* PdAu<sub>6</sub>In in P-6m2, hexagonal: r2SCAN meta-GGA average interband contribution to Im(ε) in the 800–2500 nm range 34
* NdRe<sub>2</sub> in P6<sub>3</sub>/mmc, hexagonal: r2SCAN meta-GGA average interband contribution to Im(ε) in the 800–2500 nm range 70
* Ca2Cu4GeP3 in P-4m2: r2SCAN meta-GGA average interband contribution to Im(ε) in the 800–2500 nm range 28
* Sc<sub>6</sub>CSe<sub>5</sub> in C2/m, monoclinic: r2SCAN meta-GGA average interband contribution to Im(ε) in the 800–2500 nm range 12
* Y4GaC2S in P-6m2: r2SCAN meta-GGA average interband contribution to Im(ε) in the 800–2500 nm range 12
* Pd<sub>4</sub>Pt<sub>5</sub>Sn<sub>4</sub> in I4/m, tetragonal: r2SCAN meta-GGA average interband contribution to Im(ε) in the 800–2500 nm range 39
* CeCuGe in P6<sub>3</sub>/mmc, hexagonal: r2SCAN meta-GGA average interband contribution to Im(ε) in the 800–2500 nm range 22
* HfMnSb<sub>2</sub> in P-3m1, trigonal: r2SCAN meta-GGA average interband contribution to Im(ε) in the 800–2500 nm range 17